Calculated properties

gaseous Pt(CO)3(SMe2), name: tricarbonyl(dimethyl sulfide)platinum by ωB97M-V//ωB97X-D3(BJ) -> Pt 5d contribution to the orbital from which the electron is removed in vertical ionisation 38 %, S 3p contribution to the orbital from which the electron is removed in vertical ionisation 33 %, C 2p contribution to the orbital from which the electron is removed in vertical ionisation 11 %, O 2p contribution to the orbital from which the electron is removed in vertical ionisation 7 %, root-mean-square radius of the orbital emptied on vertical ionisation 2.1 angstrom